First-principles data

Calculations on InAlCuAuTe₄ (space group C2, No. 5) with CAM-B3LYP (remark: doubtful: it includes the strain energy of another functional's geometry) yield a ΔE_mix vs. I-4 AuCuIn₂Te₄ and I-4 AuCuAl₂Te₄ of 3.932 meV/atom.